bare Pt(111) surface, one impact of a neutral 14.3 eV Xe atom, incident at 45° from the normal, on a line that passes 1.71 Å from Pt at the top and 0.47 Å from Pt at the top, slab at 0 K, depths below the host's highest atom, negative above it
functional: r²SCAN molecular dynamics
remark: one trajectory, not a mean
total kinetic energy of the slab atoms after 245.1 fs: 2.11 eV
total kinetic energy of the slab atoms after 290 fs: 2.34 eV